r2SCAN+rVV10 predicts that yttrium telluride (Y₃Te₄) (No. 12) has a C44 of 24.7 GPa, a C55 of 30.7 GPa, a C66 of 38.2 GPa, a C15 of 0.8 GPa, a C25 of -7.9 GPa and a C35 of 16.9 GPa.